Simulation summary

Compound & Symmetry & System & Theory & Density of states within about 0.4 eV of the Fermi energy [states/eV per atom] \\
\hline
BaO$_{6}$PdSb & P312, No. 149 & neutral interstitial H atom ($\mathrm{H_{i}}$), 27 atoms/cell & HSE06 & 0.367 \\
Ag$_{4}$CaPd$_{2}$ & I4/mmm, No. 139 & - & r2SCAN & 0.309 \\